Simulation summary

hydroxylated α-cristobalite SiO2(101) (single silanols, 4.9 OH/nm²), surface O atom (bonded to H and Si, and to V of the adsorbate; level with the adsorbate-free surface's top heavy atom) beside the adsorbed product of the step O-VO(OiPr)2* + H → O-VO(OiPr)* + iPrOH (earlier: VO(OiPr)3 binds at O-H and loses OiPr as iPrOH), θ = 0.61 nm⁻² by r2SCAN+rVV10 (remark: the product may have lower forms) => bonded O–H distance 0.97 Å, bonded O–Si distance 1.68 Å, length of the O-V bond to the adsorbed species 2.09 Å
hydroxylated wurtzite-phase ZnO(10-10) carrying 3.0 terminal and 3.0 bridging OH with 3.0 co-adsorbed H2O per nm², surface O atom (bonded to H and Zn, and to In of the adsorbate; donating an H bond to O; level with the adsorbate-free surface's top heavy atom) beside the adsorbed product of the step O-H* + InMe3 → O-InMe2* + CH4, θ = 0.75 nm⁻² by r2SCAN+rVV10 (remark: the product may have lower forms) => bonded O–H distance 0.98 Å, bonded O–Zn distance 1.94 Å, length of the O-In bond to the adsorbed species 2.14 Å, H···O distance as donor D in D–H···O 1.81 Å
a-HfO2 with OH coverage of 6.7 nm⁻², surface O atom (bonded to H and Hf, and to Ta of the adsorbate; donating an H bond to O; 1.5 Å below the adsorbate-free surface's top heavy atom) beside intact adsorbed TaF5, θ = 0.84 nm⁻² by r2SCAN+rVV10 (remark: one small patch, and a learned potential made the glass) => bonded O–H distance 1.01 Å, bonded O–Hf distance 2.16 Å, length of the O-Ta bond to the adsorbed species 2.10 Å, H···O distance as donor D in D–H···O 1.68 Å